Simulation summary

Formula & Symmetry & System & Functional & Remark & N(E) within ~0.2 eV of E$_F$ [states/eV per atom] \\
\hline
GaIn3As4 & P-3m1 & +3% shear strain between [1-100] and [0001] & HSE06 & doubtful & 0.315 \\